At the r2SCAN meta-GGA level, an O atom (bonded to 1 In, 1 Ga and 1 Zn; 2.61 Å from the defect) at an O vacancy holding one H (charge +1; as H on metal; the missing O was bonded to 1 In, 1 Ga and 1 Zn; nearest metals Ga at 1.8 Å, Zn at 1.9 Å, In at 2.2 Å, Zn at 3.2 Å and Ga at 3.2 Å) in a-InGaZnO4 obtained at a quenching rate of 270 K ps⁻¹ (remark: not checked against measurements; a learned potential made the glass; without the cell's charged background, about 0.2 eV higher per unit of positive charge; with the core hole its sign may differ) shows an O 1s XPS binding energy shift (initial-state approximation) referenced to the mean of all O sites in the defect-free film of -0.10 eV and an initial-state oxygen 1s core-electron binding energy minus that of the same atom without the defect of 0.44 eV.